Crystal, Symmetry, Case, measured, Functional, Remark, Computed band gap [eV]
TaWTe4, P-6m2, +1.5% biaxial strain parallel to (0001), -, GGA-PBEsol, -, 0.0
rock-salt SnTe, Fm-3m, -, "band gap 0.18 eV (NaCl type, at L)", r²SCAN, doubtful: the gap is so narrow that the bands may be crossed or inverted, 0.1
Ni6Co3FeMn2, Pmm2, +1.6% biaxial strain parallel to (001), -, GGA-PBEsol, -, 0.0
Ir4Ti2ZrHfSi4, Pm, sheared by +1.5% between the [100] and [010] axes, -, GGA-PBE, -, 0.0
MoTiH, Cm, -, -, revPBE, -, 0.0
Mg2GeSnN4, Pc, +1% biaxial strain parallel to (001), -, HSE06@PBE, -, 2.7
MoTiN2, P-6m2, +2% biaxial strain parallel to (0001), -, r²SCAN, -, 0.0
antifluorite dipotassium hexachlororhenate, -, -, -, HSE06@PBE, not the ground state, 2.7